Simulation summary

With PBEsol, we obtain for barium nitride hydride [#164] a formation energy of -0.6 eV/atom.
With SevenNet-l3i5 (machine-learned potential), we obtain for SrCaZrPbO6 [#146] a formation energy of -2.5 eV/atom.
With r²SCAN, we obtain for BaIrPtO6 [#149] a formation energy of -1.3 eV/atom.
With SevenNet-0 (machine-learned potential), we obtain for AlTaSe3S [#12] (remark: doubtful: it includes the strain energy of another functional's geometry) a formation energy of -0.8 eV/atom.
With r²SCAN, we obtain for a two-dimensional structure of HgPtCl6 [#12] (thickness 1 layer) (remark: doubtful: it includes the strain energy of another functional's geometry) a formation energy of -0.6 eV/atom.
With optB88-vdW, we obtain for HP2-silicon disulfide [#14] (remark: doubtful: it includes the strain energy of another functional's geometry) a formation energy of -0.8 eV/atom. Measurements on SiS2 (Ibam) find a formation enthalpy of -250.6 kJ/mol, or -0.8658 eV/atom (298 K).
With AM05, we obtain for CaPtAl [#129] (remark: doubtful: it includes the strain energy of another functional's geometry) a formation energy of -0.9 eV/atom.
With PBEsol, we obtain for Zr2TaC2N [#156] a formation energy of -1.1 eV/atom.
With PBEsol, we obtain for Sc5Sb3AsS [#44] a formation energy of -1.2 eV/atom.
Calculations on K4Ag3AuZr2S8 [#5] with r²SCAN (remark: doubtful: it includes the strain energy of another functional's geometry) yield a formation energy of -1.2 eV/atom.
Calculations on CaLa4Te5 [I4/mmm] with PET-MAD-S 1.6 (machine-learned potential) yield a formation energy of -1.8 eV/atom.
With PBEsol, we obtain for GdBiS3 [#8] a formation energy of -1.1 eV/atom.
Calculations on Ti2Ru3Ni2Al3 [P4mm] with PET-OMat-S (machine-learned potential) yield a formation energy of -0.7 eV/atom.
Calculations on RbScGaF7 [#38] with HSE06 (remark: doubtful: it includes the strain energy of another functional's geometry) yield a formation energy of -3.3 eV/atom.
Calculations on Sc6Zn5Si [#65] with r²SCAN yield a formation energy of -0.5 eV/atom.
Calculations on YBiO4 [#13] with HSE06 yield a formation energy of -2.0 eV/atom.